1. the second transition state in the aqueous cleavage of the In-P bond of In(OH)2(H2O)-PH2 (a cluster model of InP) by OH⁻, 6 further explicit waters, etchant at 1 mol/L, hydrolysis; at this point: H transfer: ωB97M-V/SMD//B3LYP-D4 central In atomic charge (IAO) 1.52 e, q_IAO(leaving P) -0.44 e